Zn-Ge co-doped wurtzite AlN with 25% Zn and 25% Ge on the cation sites, single-domain, fully relaxed Al24Zn12Ge12N48 supercell, one special quasi-random structure by LDA (remark: not checked against measurements) -> elastic tensor component C11 350 GPa, elastic tensor component C12 134 GPa, elastic tensor component C13 105 GPa, elastic tensor component C33 379 GPa, elastic tensor component C44 93 GPa
polar orthorhombic (Pca21) HfO2 with Nd on 6.25% of the cation sites and compensating vacancies on 1.56% of the O sites, biaxially strained (-2%) (001) film, one Hf30Nd2O63 special quasi-random supercell, monodomain state, direction 1 the long axis and direction 3 the polar axis, with P measured from fluorite by r2SCAN+rVV10 (remark: not checked against measurements) -> elastic tensor component C11 437 GPa, elastic tensor component C22 386 GPa, elastic tensor component C33 413 GPa, elastic tensor component C23 145 GPa, elastic tensor component C13 141 GPa, elastic tensor component C12 188 GPa
polar orthorhombic (Pca21) Hf0.5Zr0.5O2 with Ba on 3.12% of the cation sites and compensating vacancies on 1.56% of the O sites, biaxially strained (0%) (001) film, one Zr16Hf15BaO63 special quasi-random supercell, monodomain state, direction 1 the long axis and direction 3 the polar axis, with P measured from fluorite by r2SCAN (remark: not checked against measurements) -> elastic tensor component C11 348 GPa, elastic tensor component C22 364 GPa, elastic tensor component C33 369 GPa, elastic tensor component C23 119 GPa, elastic tensor component C13 101 GPa, elastic tensor component C12 129 GPa
wurtzite-structure GaN, single-domain (0001) epitaxial film, -2% in-plane biaxial strain by r2SCAN+rVV10 (remark: not checked against measurements) -> elastic tensor component C11 400 GPa, elastic tensor component C12 168 GPa, elastic tensor component C13 108 GPa, elastic tensor component C33 449 GPa, elastic tensor component C44 93 GPa
wurtzite AlN containing 16.7 at.% boron relative to total cations, single-domain (0001) epitaxial film, -1% biaxial strain, alloy modeled by one Al40B8N48 SQS by r2SCAN+rVV10 (remark: not checked against measurements) -> elastic tensor component C11 463 GPa, elastic tensor component C12 164 GPa, elastic tensor component C13 122 GPa, elastic tensor component C33 417 GPa, elastic tensor component C44 130 GPa
polar orthorhombic (Pca21) ZrO2 with Fe on 6.25% of the cation sites and compensating vacancies on 1.56% of the O sites, zero external stress, one Zr30Fe2O63 SQS supercell, one domain, index 1 for the long axis and 3 for the polar axis, pointing along P relative to fluorite by r2SCAN (remark: not checked against measurements) -> elastic tensor component C11 323 GPa, elastic tensor component C22 374 GPa, elastic tensor component C33 380 GPa, elastic tensor component C23 128 GPa, elastic tensor component C13 98 GPa, elastic tensor component C12 127 GPa
wurtzite AlN with In on 12.5% of the cation sites and Gd on 12.5% of the cation sites, stress-free, one quasi-random Al36In6Gd6N48 cell, single domain by r2SCAN (remark: not checked against measurements) -> elastic tensor component C11 307 GPa, elastic tensor component C12 129 GPa, elastic tensor component C13 111 GPa, elastic tensor component C33 295 GPa, elastic tensor component C44 88 GPa
wurtzite GaN with Lu on 33.3% of the cation sites, stress-free, one quasi-random Ga32Lu16N48 cell, single domain by LDA (remark: not checked against measurements) -> elastic tensor component C11 264 GPa, elastic tensor component C12 138 GPa, elastic tensor component C13 126 GPa, elastic tensor component C33 226 GPa, elastic tensor component C44 69 GPa
polar orthorhombic (Pca21) ZrO2 with La on 6.25% of the cation sites and F on 3.12% of the anion sites, stress-free, one quasi-random Zr30La2O62F2 cell, single domain, axis 1 the long one and 3 along the polarization as counted from fluorite by HSE06 (remark: not checked against measurements) -> elastic tensor component C11 301 GPa, elastic tensor component C22 379 GPa, elastic tensor component C33 378 GPa, elastic tensor component C23 131 GPa, elastic tensor component C13 92 GPa, elastic tensor component C12 121 GPa
wurtzite Zn0.67Mg0.33O doped with Sc (4.17% of cation sites), charge-compensated by cation vacancies (2.08% of cation sites), single-domain, fully relaxed Zn29Mg16Sc2O48 supercell, one special quasi-random structure by r2SCAN+rVV10 (remark: not checked against measurements) -> elastic tensor component C11 198 GPa, elastic tensor component C12 122 GPa, elastic tensor component C13 104 GPa, elastic tensor component C33 156 GPa, elastic tensor component C44 44 GPa
polar orthorhombic (Pca21) ZrO2 with Nb on 6.25% of the cation sites and N on 3.12% of the anion sites, stress-free, one quasi-random Zr30Nb2O62N2 cell, single domain, axis 1 the long one and 3 along the polarization as counted from fluorite by r2SCAN (remark: not checked against measurements) -> elastic tensor component C11 336 GPa, elastic tensor component C22 384 GPa, elastic tensor component C33 385 GPa, elastic tensor component C23 125 GPa, elastic tensor component C13 96 GPa, elastic tensor component C12 123 GPa
polar orthorhombic (Pca21) HfO2, (111) film at -1% biaxial strain, single domain, axis 1 the long one and 3 along the polarization as counted from fluorite by r2SCAN+rVV10 (remark: not checked against measurements) -> elastic tensor component C11 442 GPa, elastic tensor component C22 428 GPa, elastic tensor component C33 411 GPa, elastic tensor component C23 141 GPa, elastic tensor component C13 134 GPa, elastic tensor component C12 176 GPa